H2N6TiZr6 [R3m] | r²SCAN | ΔE_f -1.65 eV per atom
LiMnAu6 [Fm-3m], double counting: fixed, bands: r2scan, kelvin: 600 | r²SCAN+DMFT at 600 K with a fixed double counting (remark: with mostly assumed scattering) | DMFT power factor in the paramagnetic state at 600 K 25.8 μW/(cm K²) | paramagnetic-state electron thermal conductivity at 600 K from dynamical mean-field theory 30.5 W/mK